Simulation summary

Crystal & Space group & Functional & m$_e$*[010] [mₑ] & Electron effective mass m$_e$* along the a direction [mₑ] \\
\hline
Mo(PO$_4$)F & C2/m, monoclinic & r2SCAN+U & 1.3 & 3.8 \\